Calculated properties

* calcium dibromide [C2/c, #15]: r2SCAN+rVV10 enthalpy of formation -2.28 eV atom⁻¹; vs experimental value: CaBr2 (orthorhombic, Pnnm): formation enthalpy = -674 kJ/mol, or -2.33 eV/atom
* layered polysilane (SiH): r2SCAN meta-GGA enthalpy of formation 0.04 eV atom⁻¹